crystal & symmetry & method & Sommerfeld constant γ [mJ/(mol K²)] \\
\hline
LaPdSi3 & #107 & PBEsol with the coupling to phonons & 4.68 \\